Simulation summary

BaPbO2 (P21/c) was studied in HSE06, where its calculated lowest direct bandgap equals 3.57 eV.

Within HSE06, Na6AlB29N26H18 (P3, no. 143) is found to have a calculated lowest direct bandgap of 3.81 eV.

BaSiAs2 (I-42d, no. 122) was studied in HSE06, where its calculated lowest direct bandgap equals 1.22 eV, its calculated band gap with SOC equals 1.21 eV, its mass density equals 4.83 g/cm^3 and its formation energy with respect to competing phases equals 26 meV per atom.

Within HSE06, Na2KSb (Fm-3m, no. 225) is found to have a calculated lowest direct bandgap of 1.50 eV. In experiments on it, the band gap is 1.0 eV.